[rigid-ion Morse (force field)] α-Fe2O3 (space group R-3c), +1.12% shear strain between [11-20] and [0001]: strain energy per atom = 0.451 meV atom⁻¹, σ_shear = 1.356 GPa
[SevenNet-0 (machine-learned potential)] HfO2 (space group Pbcn), -1.5% uniaxial strain along [001]: strain energy per atom = 1.823 meV atom⁻¹, σ_uniaxial (tensile > 0) = -3.137 GPa
[PET-MAD-S 1.6+D3(BJ) (machine-learned potential)] In3PAsSb (space group Pm), -3.6% uniaxial strain along [100], other dimensions held: strain energy per atom = 11.21 meV atom⁻¹, σ_uniaxial (tensile > 0) = -3.518 GPa
[PET-MAD-S 1.6 (machine-learned potential)] β-cristobalite silicon dioxide (space group I-42d), +1.2% biaxial strain in the (100) plane: strain energy per atom = 1.269 meV atom⁻¹, average in-plane normal stress (+ tensile, − compressive) = 1.196 GPa
[MACE-MPA-0 (machine-learned potential)] ditantalum silicide (space group I4/mcm), +2.4% uniaxial strain along [110]: strain energy per atom = 8.937 meV atom⁻¹, σ_uniaxial (tensile > 0) = 7.276 GPa
[EAM (force field)] ordered Zr0.5Ti0.5Co (space group Fm-3m), -2.4% biaxial strain in the (111) plane, other dimensions held: strain energy per atom = 18.50 meV atom⁻¹, average in-plane normal stress (+ tensile, − compressive) = -8.675 GPa
[DFT-r2SCAN] Cs2Rb2KCuSb2 (space group R-3m), +1% biaxial strain in the (10-10) plane: strain energy per atom = 0.655 meV atom⁻¹, average in-plane normal stress (+ tensile, − compressive) = 0.279 GPa
[GFN1-xTB (tight binding)] Ga5InP2As4 (space group Pm), -1.2% biaxial strain in the (001) plane: strain energy per atom = 2.811 meV atom⁻¹, average in-plane normal stress (+ tensile, − compressive) = -1.614 GPa